Computed values

[r2SCAN+rVV10 on r2SCAN geometries] Pt2Si [I4/mmm], cleavage on the (001) plane, with a stepped cut in a cell of 5.58 × 5.58 Å (remark: not checked against measurements): relaxed cleavage energy (sum over both faces, most stable structure found in r2SCAN) = 3.68 J/m^2